Simulation summary

At the DFT-r2SCAN level, Be8GeSi2As2Se7 (Pmn21) shows a formation energy of -0.69 eV per atom.

According to PBEsol+U, γ-trititanium pentoxide has an electronic part of the relative permittivity (ε_el) of 5.88, a min. optical phonon freq. of 81 cm^-1, a top of the phonon spectrum at Γ with the LO–TO correction applied of 827 cm^-1, a largest principal value of Z*(Ti) of 6.56 e and a largest principal refractive index of 2.48.

According to r2SCAN, for the best-conducting or the mean polarisation, Hg2PoF5 (P41212) has a lowest plasmon energy for the most conductive or the average polarisation of 2.17 eV.

According to r2SCAN+rVV10, Ca2In2N (R-3m) has a second-highest principal plasma energy divided by the highest of 1, a solar absorptance α_s (flat surface) of 36 %, a luminous transmittance in daylight (10 nm film) of 42 %, a localized surface plasmon resonance quality factor −ε_1/ε_2 at 1064 nm of 0.00, a spectral reflectance at 1064 nm of 57 % and a difference in reflectivity between polarization directions at a wavelength of 1064 nm of 28 points.

At the r2SCAN+U level, La4Ni2HfTiO12 (P-1) (remark: without LO-TO splitting) shows a highest optical phonon frequency at Γ of 784 cm^-1.

According to DFT-r2SCAN, PtAu4 (R-3m) has a density of 19.18 g cm⁻³, an energy relative to the most stable decomposition products of 10 meV atom⁻¹, an atomisation energy per atom of 3.83 eV per atom and a density of states at the Fermi level of 0.36 per eV per atom.

According to DFT-r2SCAN, the (11-20) surface plane of Ta9Ir8AuGa2Ge7 (P3m1) has a workfunction of 4.45 eV.

According to DFT-r2SCAN, MgTa2O4 (Pbcn) (remark: with spin-orbit coupling) has an energy relative to the most stable decomposition products of 53 meV atom⁻¹.

At the r2SCAN+rVV10 level, GaGe2AsTe6 (R3) (temperature: 300) shows a largest principal value of the r2SCAN BTE lattice thermal conductivity tensor at room temperature of 1.64 W/(m·K), a direction-averaged phonon thermal conductivity of the isotopically pure crystal at room temperature from the Boltzmann transport equation with r2SCAN of 1.32 W/(m·K), a τ_4ph⁻¹/τ_tot⁻¹ for heat-carrying modes (r2SCAN-BTE, T = 300 K) of 5.0 %, a phonon mean free path at 50% cumulative lattice thermal conductivity at room temperature (BTE, r2SCAN) of 42.3 nm, a lattice thermal conductivity along the a axis at room temperature from the Boltzmann transport equation with r2SCAN of 1.64 W/(m·K) and a b-axis κ_l at room temperature obtained by solving the BTE with the r²SCAN functional of 1.64 W/(m·K).

According to r2SCAN+U, CsCoMn2O6 (P63/mcm) (remark: the magnetic order is undecided) has a magnetic moment per atom of 0.60 μ_B/atom.

According to DFT-r2SCAN, Ti5V2MnFe16Si8 (I4/mmm) has a largest atom-resolved magnetic moment of 3.46 μB, a saturation magnetic polarisation J_s of 0.16 T, an absolute spin polarisation at the Fermi level of 95 % and a lowest energy among non-FM spin configurations, referenced to FM of 17 meV per magnetic atom.

At the DFT-r2SCAN level, LiTiOF3 (Pc) (gap: HSE06, wavelength: 546, thickness: 500) shows a theoretical Kane energy at the minimum direct band gap of 1.04 eV.

At the DFT-r2SCAN level, ZnMn4N5 (I4/m) shows a theoretical band-gap energy of 0.00 eV.

At the DFT-r2SCAN level, the (111) surface plane of Mn2NiBe (P4/nmm) shows a workfunction of 4.19 eV.

According to the Boltzmann equation for a metal (r2SCAN, scaled by Ziman's formula, with PBEsol's spin-orbit correction), ThSi2 (P6/mmm) (spin-orbit: if heavy) has a ρ_ph(77 K) from Ziman's formula (r2SCAN, with any SOC correction) of 2.12 μΩ·cm.

According to DFT-HSE06, AgPa3N4S2 (I-4m2) has an average volume per atom of 16.5 Å^3/atom.

According to DFT-r2SCAN, MgTi2Ge2O9 (C2/c) has a formation energy of -2.60 eV per atom.

At the r2SCAN with the gap of HSE06, with independent particles level, BaBi3O4SeI (Pmn21) shows an optical constant k of the film at 248 nm of 1.42 and a refractive index n of the film at 248 nm of 2.66.

At the DFT-r2SCAN level, the (212) surface plane of TaMo (P4/nmm) shows a workfunction of 3.91 eV.

At the strained cells' stresses (r2SCAN+rVV10) level, Zn2SnSiAs4 (I-42m) (temperature: 900, bands: hse06, carriers: electrons, doping: 19) shows a longitudinal modulus M passed to AMSET of 127 GPa.

According to DFT-r2SCAN, Fe2CoRu (Fm-3m) has a formation energy of -0.07 eV per atom.

According to r2SCAN+U, Pb7Mn4O15 (Pc) has a formation energy of -1.52 eV per atom.

At the DFT-r2SCAN level, PdSiO2 (P63/mmc) (remark: the magnetic order is undecided) shows a largest atom-resolved magnetic moment of 0.21 μB, a saturation magnetic polarisation J_s of 0.05 T, an absolute spin polarisation at the Fermi level of 46 % and a lowest energy among non-FM spin configurations, referenced to FM of 0.0 meV per magnetic atom.

At the Meep, on r2SCAN level, ReRuB2 (P-6m2) shows a dense-line contrast of the mask of 97.9 % and a mask ΔBF between two pitches of 5.5 nm.

According to DFT-r2SCAN, the (010) surface of SrLa4Pb2GeBi (C2/m) has a workfunction of 4.26 eV.

At the the Boltzmann equation for a metal (on r2SCAN's electron-phonon coupling, with PBEsol's spin-orbit correction) level, Y4Te2Se3 (P-3m1) (spin-orbit: if heavy) shows a phonon-limited electrical resistivity at room temperature (r2SCAN, including any spin-orbit correction) of 181.57 μΩ·cm, an electron-phonon resistivity at room temperature along the direction of highest conductivity of 122.70 μΩ·cm, a resistivity anisotropy ρ_max/ρ_min of 36.50, an electron mean free path λ at room temperature (r2SCAN, with any SOC correction) of 3.3 nm, a τ_Drude (300 K, r2SCAN, SOC-corrected where applicable) of 5.7 fs and a r2SCAN resistivity of a square wire of width 8 nm at room temperature, including any spin-orbit correction of 151.8 μΩ·cm.

According to r2SCAN+U, Ba4SrFeRu2O12 (P4) has a bulk elastic modulus of 112 GPa.

At the r2SCAN+rVV10 level, BaPdF4 (P42/mmc) shows a magnetic moment per atom of 0.00 μ_B/atom.

At the DFT-r2SCAN level, CoNi2Ga2Ge (Amm2) shows a density of 7.83 g cm⁻³, an energy relative to the most stable decomposition products of 11 meV atom⁻¹, an atomisation energy per atom of 4.23 eV per atom and a density of states at the Fermi level of 0.31 per eV per atom.

According to DFT-r2SCAN, MgV2N3 (R-3m) (remark: the magnetic order is undecided) has a largest atom-resolved magnetic moment of 0.40 μB, a saturation magnetic polarisation J_s of 0.00 T, an absolute spin polarisation at the Fermi level of 0.00 % and a lowest energy among non-FM spin configurations, referenced to FM of -2 meV per magnetic atom.

According to the bands' velocities (r2SCAN, with PBEsol's spin-orbit correction), HfZrAsTe (R3m) (spin-orbit: if heavy) has a Drude plasma frequency calculated with r2SCAN of 4.33 eV.

According to DFT-r2SCAN, BeSiO3 (C222) has a high-frequency dielectric constant ε_∞ (r2SCAN) of 2.81.